germanium (Ge), (1 1 1) surface plane, d_slab = 19.7 Å, hydrogen termination
functional: DFT (r2SCAN)
VBM depth below vacuum: 4.5 eV

Al3PSb2 (space group Cm), Ge substituting for P, 1 in 5
functional: DFT (PBEsol)
a-axis lattice constant: 7.285 Å
lattice parameter b: 12.62 Å
lattice parameter c: 4.172 Å
average of the 4 shortest interatomic distances from the doping site: 2.452 Å
change in cell volume per atom: 0.853 %

zinc-blende CdSe (space group F-43m), (110) surface, 8.8 Å film
functional: DFT (PBE)
mean nearest-neighbor separation: 2.622 Å
vertical distance between the film's topmost and bottommost nuclei: 6.971 Å
smallest interatomic separation: 2.614 Å

Mo3SeS5, sheet
functional: DFT (PBE)
mean nearest-neighbor separation: 2.426 Å
thickness t measured between outermost atomic centres: 3.288 Å
a-axis lattice constant: 5.552 Å
mean nearest-neighbour (NN) distance of selenium for a coordination number of 3: 2.542 Å
mean nearest-neighbour (NN) distance of sulfur for a coordination number of 3: 2.413 Å

SnS2 (space group Fd-3m)
functional: DFT (PBE)
calculated bandgap energy: 1.2 eV
experiment: SnS2 (P-3m1): band gap 2.28 eV (single crystal, 300 K, indirect, XPS and IPES)

tetragonal BaZn2As2(1 0 1) slab, slab thickness = 11.7 Å
functional: DFT (PBEsol)
calculated Eg (direct): 0.445 eV

ZnFeTe2(11-20) slab (space group P-3m1), slab thickness = 10.4 Å
functional: PET-OMat-S (machine-learned potential)
surface energy σ: 0.3 J/m2

KLi3PbO4 (space group P-1)
functional: DFT (r2SCAN)
ε∞ (isotropic average): 3.579
static refractive index n(0) averaged over directions: 1.892

AuCu4Al5 (space group Cm)
functional: PET-OMat-S (machine-learned potential)
formation enthalpy: -0.2 eV atom⁻¹

TiVCN (space group P4/mmm), (110) surface, 4.1 Å film
functional: r2SCAN+rVV10
work function: 3.3 eV

Y4InAlN6 (space group P3m1), point defect C_{N} (site 3 of 6), C doping level: 5.56%
functional: DFT (r2SCAN)
calculated largest gap near EF: 1.027 eV
calculated HOMO-LUMO energy gap ΔEHL: 0.000 eV

orthorhombic lanthanum indate(0 0 1) slab (space group Pnma), slab thickness = 5.8 Å
functional: SevenNet-0 (machine-learned potential)
surface energy σ: 0.8 J/m2

Nb2W3 (space group Fmmm), (010) surface, 4.5 Å film
functional: DFT (r2SCAN)
DOS within ~0.2 eV of EF: 1.123 states/eV per atom

B1 vanadium carbide(0 0 1) slab, slab thickness = 14.6 Å
functional: DFT (PBE)
work function: 4.3 eV
experiment: VC (Fm-3m): work function 3.85 eV (298 K)

ScHgGaO4 (space group R3m)
functional: DFT (PBEsol)
formation enthalpy: -2.0 eV atom⁻¹

CuPt-ordered In2AsSb(11-20) slab, slab thickness = 4.5 Å
functional: PET-OMAD-S (machine-learned potential)
surface energy σ: 0.4 J/m2

Mo3ReS8 (space group Imm2)
functional: GFN1-xTB (tight binding)
remark: doubtful: it relaxed to a cell whose proportions differ from the given one's by over 8%
DOS within ~0.4 eV of EF: 0.229 states/eV per atom
Voigt–Reuss–Hill shear modulus: 19.44 GPa
VRH-averaged elastic modulus E: 51.81 GPa

cadmium tin phosphide (CdSnP2) (space group R3m)
functional: DFT (PBEsol)
remark: without LO-TO splitting
maximum zone-center phonon frequency (no LO-TO splitting): 325 cm⁻¹

Sn2GeSeTe2(11-20) slab (space group P3m1), slab thickness = 4.3 Å
functional: revTPSS
VBM depth below vacuum: 4.7 eV

Ga3PAs2 (space group P3m1), point defect Ga_{As}⁰ (site 1 of 2), 24-atom supercell under +0.5% (0001) biaxial strain ({111} of the parent cubic lattice), pure-element chemical potentials
functional: DFT (PBEsol)
remark: doubtful: it includes the strain energy of another functional's geometry
formation enthalpy: 1.6 eV

hafnium silicon selenide (HfSiSe) (space group P4/nmm)
functional: DFT (PBE)
calculated HOMO-LUMO energy gap ΔEHL: 0.000 eV

C49 TiSi2 (space group Cmcm), W substituting for Ti, 10% W
functional: DFT (PBE)
DOS within ~0.4 eV of EF: 0.329 states/eV per atom

Y2Te2Se, point defect As_{Te} in a sheet, on 1 of 14 sublattice sites
functional: HSE03
remark: doubtful
M_tot per cell: 1 μ_B

orthorhombic dicobalt silicide(1 0 0) slab, slab thickness = 9.8 Å
functional: DFT (PBE)
net magnetization: 0.4 μ_B/atom

TiWO5(1 0 0) slab (space group Pmn21), slab thickness = 5.7 Å
functional: DFT (PBE)
VBM depth below vacuum: 7.1 eV

manganese arsenide (MnAs) (space group Pnma), (1 0 0) surface plane, slab thickness = 5.4 Å
functional: DFT (PBEsol)
surface energy σ: 2.0 J/m2

Al2PSb (space group P3m1), (11-20) surface, 4.1 Å film
functional: DFT (PBEsol)
surface energy σ: 0.5 J/m2

stishovite (silica) (space group P42/mnm), point defect Sb_{Si}, on 1 of 8 sublattice sites
functional: PET-OMat-S (machine-learned potential)
ΔE_sub: 7.2 eV

CaFCl (space group P63/mmc), La substituting for Ca, 1 in 8
functional: DFT (PBE)
remark: doubtful: it includes the strain energy of another functional's geometry
ΔE_sub: 1.7 eV

cubic KTO, point defect Va_{Ta}⁰, 35 atoms per supercell
functional: DFT (r2SCAN)
M_tot per cell: 5 μ_B
maximum spin magnetic moment on a single atom: 0.573 μ_B

Ga4AlAs5 (space group Cm), neutral As vacancy (site 3 of 5), 30-atom cell, from the pure elements
functional: DFT (PBE)
remark: doubtful
formation enthalpy: 3.4 eV

In5As3Sb2 (space group R3m)
functional: MACE-MPA-0+D3(BJ) (machine-learned potential)
formation enthalpy: -0.1 eV atom⁻¹